According to r2SCAN+rVV10 on rev-vdW-DF2 geometries, an ordered monolayer of the sulfonic acid C4H10O3S (R-SO3H → RSO3* + H*, R = butyl, H* on a surface anion) on bare (010) facet of the β polymorph of Ga₂O₃ (2-molecule cell, 2.91 molecules/nm²) (remark: not checked against measurements; the uncoated surface has a lower, rebuilt form) has a per-molecule reaction energy ΔEr (from the uncoated surface and gaseous reactant, ΔEr < 0 favorable) of -3.56 eV.
According to r2SCAN+rVV10, a W vacancy near the interface of amorphous HfO₂ on monolayer WSe₂ (3.2 Å from interface 1 on the monolayer WSe₂ side, 6-fold Se-coordinated site) (remark: one site in one model; the carrier is trapped on other atoms nearby; not converged with the cell's size; a broken-symmetry spin state; the same calculation in HSE06 missed its lab check) has a U_eff = E(q+1) + E(q−1) − 2E(q) at q = -3 of -0.28 eV.